- half-Heusler NbRuSb [F-43m]: r2SCAN total magnetic moment per atom 0.00 μ_B/atom
- BaSr2I6 [C2/c]: r²SCAN+rVV10 total magnetic moment per atom 0.00 μ_B/atom
- YCrO4F [P21/c]: r2SCAN total magnetic moment per atom 0.00 μ_B/atom
- RuB$_{26}$N$_{27}$ [Cm]: r²SCAN+rVV10 (remark: the magnetic order is undecided) total magnetic moment per atom 0.02 μ_B/atom